DFT results

crystal  symmetry  functional  volume [Å³ per atom]
LiSnP  R-3m  r2SCAN  22.4
NaSbSe2  Pc, no. 7  r²SCAN+rVV10  27.1
AsNO7Te  C2, no. 5  r²SCAN+D4  13.1
KSeTe  P41212, no. 92  r²SCAN+rVV10  38.5
KBaIrH6  P4/nmm  r2SCAN  14.8
CsZnSiTe3  C2/m  r²SCAN+rVV10  36.3
BBeF5  C2, no. 5  r²SCAN+rVV10  12.9
BaFNSr  R3m, no. 160  r2SCAN  20.8
AlBRe  Cmcm, no. 63  r²SCAN+rVV10  11.1
BiTl  P4/mmm, no. 123  r²SCAN+rVV10  31.0
Si2N2ICl  Pc  r²SCAN+rVV10  19.7
BC2MoTa2  Cmcm, no. 63  PBEsol  10.7